At the HISS level, a Si vacancy near the interface of Si2N2O on Si(001) (5.0 Å into the Si from interface 2, at a site bonded to 4 Si) (remark: one site in one model; a nearby site is lower; a lower state of another sort isn't counted; its rebonding leaves an atom further out short of a bond; not converged with the cell's size; the same calculation in HSE06 missed its lab check) shows a spacing of the (q/q−1) and (q+1/q) charge transition levels, U_eff = ε(q/q−1) − ε(q+1/q), at q = +1 of 0.19 eV and a spacing of the (q/q−1) and (q+1/q) charge transition levels, U_eff = ε(q/q−1) − ε(q+1/q), at q = 0 of 0.91 eV. According to HSE06, H_i near HfO2/Ga-terminated GaAs(001) (2.5 Å into the GaAs from interface 2, the lower cation-terminated (001) face of GaAs against HfO2, bonded to 1 As at charge +1, bonded to 1 Ga at charge -1) (remark: one site in one model; its depth differs with its charge; this method missed its lab check) has a spacing of the (q/q−1) and (q+1/q) charge transition levels, U_eff = ε(q/q−1) − ε(q+1/q), at q = 0 of -0.51 eV. At the TASK level, nitrogen interstitial near the heterointerface of an amorphous SiO2 film on amorphous InGaZnO4 (1.8 Å into the amorphous InGaZnO4 from interface 2, bonded to 1 Ga + 2 O at charge +3, bonded to 1 In + 1 O + 1 Si + 1 Zn at charge -1) (remark: one site in one model; includes a wider rearrangement of the stack; its depth differs with its charge; the same calculation in HSE06 missed its lab check) shows a spacing of the (q/q−1) and (q+1/q) charge transition levels, U_eff = ε(q/q−1) − ε(q+1/q), at q = 0 of 1.12 eV. According to TASK, interstitial H near the interface of amorphous Al2O3 on amorphous Si3N4 (1.1 Å into the amorphous Si3N4 from interface 2, bonded to 1 O at charge +1, bonded to 1 Al + 1 Si at charge -1) (remark: one site in one model; its depth differs with its charge; the same calculation in HSE06 missed its lab check) has a spacing of the (q/q−1) and (q+1/q) charge transition levels, U_eff = ε(q/q−1) − ε(q+1/q), at q = 0 of -0.96 eV. According to HISS, oxygen interstitial near the heterointerface of an amorphous La2O3 film on amorphous SiO2 (2.7 Å into the amorphous La2O3 from interface 1, bonded to 2 La + 1 O at charge 0, bonded to 3 La + 1 Si at charge -2) (remark: one site in one model; includes a wider rearrangement of the stack; the defect moves or rebonds away from this site; not converged with the cell's size; the same calculation in HSE06 missed its lab check) has a spacing of the (q/q−1) and (q+1/q) charge transition levels, U_eff = ε(q/q−1) − ε(q+1/q), at q = -1 of -0.58 eV. At the HSE06 level, La_Al point defect close to the interface of amorphous Al2O3 on amorphous InGa3Zn2O8 (0.4 Å into the amorphous InGa3Zn2O8 from interface 1, at a site bonded to 5 O) (remark: one site in one model; includes a wider rearrangement of the stack; involves a charge at which the stack's own anions bond to each other; not converged with the cell's size) shows a spacing of the (q/q−1) and (q+1/q) charge transition levels, U_eff = ε(q/q−1) − ε(q+1/q), at q = +1 of -1.80 eV. According to HISS, a Ga vacancy near the interface between Al2O3 and As-terminated In0.5Ga0.5As(001) (5.4 Å into the In0.5Ga0.5As from interface 1, the upper As-terminated (001) face of In0.5Ga0.5As against Al2O3, at a site bonded to 4 As) (remark: one site in one model; not converged with the cell's size; the same calculation in HSE06 missed its lab check) has a spacing of the (q/q−1) and (q+1/q) charge transition levels, U_eff = ε(q/q−1) − ε(q+1/q), at q = -2 of 0.03 eV. According to HSE06, near-interface V_O, a-Al2O3 on bixbyite In2O3(001) (5.1 Å into the amorphous Al2O3 from interface 2, at a site bonded to 3 Al) (remark: one site in one model; a nearby site is lower; a lower state of another sort isn't counted; the defect moves or rebonds away from this site; a lower structure may be missing; this method missed its lab check) has a spacing of the (q/q−1) and (q+1/q) charge transition levels, U_eff = ε(q/q−1) − ε(q+1/q), at q = +1 of -0.86 eV. According to TASK, substitutional Hf_Si near the interface of HfO2 with an Si(001) substrate (2.7 Å into the Si from interface 2, the lower (001) face of Si against HfO2, at a site bonded to 4 Si) (remark: one site in one model; includes a wider rearrangement of the stack; not converged with the cell's size; its depth differs with its charge) has a spacing of the (q/q−1) and (q+1/q) charge transition levels, U_eff = ε(q/q−1) − ε(q+1/q), at q = +1 of -0.11 eV. According to HSE06, interstitial Si near the interface of HfO2/SiO2 on Si(001) (2.6 Å into the amorphous SiO2 from interface 1, the upper (001) face of Si against SiO2, bonded to 2 O at charge +2, bonded to 1 O + 2 Si at charge -2) (remark: one site in one model; includes a wider rearrangement of the stack; the defect moves or rebonds away from this site; this method missed its lab check) has a spacing of the (q/q−1) and (q+1/q) charge transition levels, U_eff = ε(q/q−1) − ε(q+1/q), at q = 0 of 1.87 eV. At the TASK level, O_i near the SiO2/GaN interface, both polar faces of GaN (5.1 Å into the GaN from interface 2, the N face, (000-1), of GaN against SiO2, bonded to 4 Ga at charge +2, bonded to 3 Ga at charge -2) (remark: one site in one model; includes a wider rearrangement of the stack; the defect moves or rebonds away from this site; the same calculation in HSE06 missed its lab check) shows a spacing of the (q/q−1) and (q+1/q) charge transition levels, U_eff = ε(q/q−1) − ε(q+1/q), at q = +1 of -0.23 eV and a spacing of the (q/q−1) and (q+1/q) charge transition levels, U_eff = ε(q/q−1) − ε(q+1/q), at q = 0 of 1.81 eV. According to r2SCAN, an H interstitial near where Al2O3 meets the (0001) face of Al0.25Ga0.75N (0.9 Å into the Al0.25Ga0.75N from interface 2, the N face, (000-1), of Al0.25Ga0.75N against Al2O3, bonded to 1 N at charge +1, bonded to 2 Al at charge -1) (remark: one site in one model; the H stays a proton, with its electrons on the stack's own atoms; its depth differs with its charge; the same calculation in HSE06 missed its lab check) has a spacing of the (q/q−1) and (q+1/q) charge transition levels, U_eff = ε(q/q−1) − ε(q+1/q), at q = 0 of -2.65 eV. At the HISS level, substitutional W_Si near the interface of Si4O5N2 with an Si(001) substrate (1.4 Å into the amorphous Si4O5N2 from interface 2, at a site bonded to 1 N + 3 O) (remark: one site in one model; includes a wider rearrangement of the stack; its rebonding leaves an atom further out short of a bond; the same calculation in HSE06 missed its lab check) shows a spacing of the (q/q−1) and (q+1/q) charge transition levels, U_eff = ε(q/q−1) − ε(q+1/q), at q = 0 of 0.08 eV and a spacing of the (q/q−1) and (q+1/q) charge transition levels, U_eff = ε(q/q−1) − ε(q+1/q), at q = -1 of 0.78 eV. According to TASK, an O vacancy near the interface of amorphous ZrO2 on amorphous Al2O3 (0.1 Å into the amorphous Al2O3 from interface 1, at a site bonded to 2 Al + 1 Zr) (remark: one site in one model; includes a wider rearrangement of the stack; not converged with the cell's size; a lower structure may be missing; the same calculation in HSE06 missed its lab check) has a spacing of the (q/q−1) and (q+1/q) charge transition levels, U_eff = ε(q/q−1) − ε(q+1/q), at q = +1 of -1.48 eV. According to DD-PBE0, O_i defect in amorphous In-Ga-Zn oxide, cation ratio In:Ga:Zn = 1:2:1 (at a site where it rests at charge 0 as a peroxide ion, with O bonded to Ga at 1.93 Å, Zn at 1.99 Å, and O bonded to Ga at 1.84 Å) (remark: a learned potential made the glass; not checked against measurements, and a related check on crystals missed; a single hole may be bound too weakly; one site in one model) has a correlation energy U including structural relaxation of -0.74 eV. According to r2SCAN, V_Ga near the interface of pseudomorphic Al0.5Ga0.5N on GaN(0001) (1.0 Å into the Al0.5Ga0.5N from interface 2, the N face, (000-1), of GaN against Al0.5Ga0.5N, at a site bonded to 4 N) (remark: one site in one model; the defect moves or rebonds away from this site; the same calculation in HSE06 missed its lab check) has a spacing of the (q/q−1) and (q+1/q) charge transition levels, U_eff = ε(q/q−1) − ε(q+1/q), at q = +3 of 0.87 eV.